Cd substituting for Ga in Li8Rh4AlGa3 (P-43m) (1 in 6) was studied in AM05, where its D(E) averaged from about 0.4 eV below to about 0.4 eV above E_F equals 0.329 states/eV per atom.
Sb replacing P in hexagonal tricopper phosphide (sublattice concentration 1/6) was studied in PBEsol, where its unit-cell edge length a equals 6.956 angstrom, its unit cell dimension c equals 7.230 angstrom, its average distance from the impurity site to the 8 nearest atoms equals 2.558 angstrom and its change in cell volume per atom equals 4.264 %.
Within r2SCAN+SOC, the hexagonal IrB3 (11-20) surface (P6_3/mmc, #194) (film thickness 4.4 Å) is found to have a calculated E_gap of 0.00 eV.
monoclinic KH3Cu2Se2O10 (C2/m, #12) was studied in HSE06, where its calculated gap between the highest occupied and lowest unoccupied levels equals 3.889 eV and its maximum atom-resolved spin moment equals 0.794 μB.
A two-dimensional (2D) nanosheet of monoclinic TaMoS2Se2 (P2/m, #10) (2-layer-thick film) was studied in r2SCAN+D3(BJ), where its cleavage energy E_cl equals 0.47 J/m2.
orthorhombic BaAg2Te2 (Pnma, #62) was studied in PET-MAD-S 1.6 (machine-learned potential), where its formation energy equals -0.95 eV per atom.
Within r2SCAN, tetragonal CaZnSiGeN4 (I-4, #82) is found to have a mixing energy relative to CaZnSi2N4 and CaZnGe2N4 in the I-4 structure of 16.12 meV atom⁻¹.
Within SevenNet-l3i5 (machine-learned potential), the monoclinic InBiS2 (010) surface (C2/m, #12) (film thickness 9.3 Å) is found to have an E_surf of 0.27 J/m2.
Within PET-OMAD-S (machine-learned potential), Mg replacing Bi (site 2 of 4) in tetragonal SrLa2Bi9 (P4/mmm, #123) (sublattice concentration 1/18) is found to have a substitutional energy of -0.51 eV.
Within sX-LDA, the cubic NaCaP (110) surface (F-43m, #216) (film thickness 4.7 Å) is found to have an electron affinity χ of 2.60 eV.
Within PBEsol, AlGaGeO5 (Cmc21) is found to have a mixing energy relative to Ga2GeO5 and Al2GeO5 in the Cmcm structure of 4.399 meV atom⁻¹.
A neutral Se vacancy (next to 6 In) in In2Bi2Se5 (P-3m1) (36-atom cell, from the pure elements) was studied in HSE06+D3(BJ) (remark: doubtful: it includes the strain energy of another functional's geometry), where its E_form equals 1.61 eV.
A neutral N self-interstitial in orthorhombic InAlN2 (Pmn2_1, #31) (32-atom supercell) was studied in r2SCAN+D4, where its calculated width of the largest electronic gap close to E_F equals 0.702 eV and its calculated gap between the highest occupied and lowest unoccupied levels equals 0.702 eV. In experiments on Al0.5In0.5N (alloy, wurtzite, P63mc), the optical gap is 2.56 eV (film, sputtered on sapphire, degenerate n-type 10^20-10^21 cm-3, Burstein-Moss shifted).
Within r2SCAN, L12 CrCo3 (remark: doubtful: the cells may be in different spin or electronic states, so their differences needn't come from the stated change) is found to have a DOS spin polarization near E_F of 3.72 %, a polycrystalline shear modulus in the Voigt-Reuss-Hill approximation of 74.78 GPa, a VRH Young's modulus of 172.7 GPa, a C11 of 116.7 GPa, a C12 of 66.73 GPa and a C44 of 149.4 GPa.
Within PBEsol, the tetragonal Hf5Rh4Zn (101) surface (P4/mmm, #123) (film thickness 12.9 Å) is found to have a vacuum work function of 4.25 eV.
Within LDA, Sr2CaI6 (C2/m) (remark: doubtful) is found to have a CBM effective mass of 0.68 mₑ.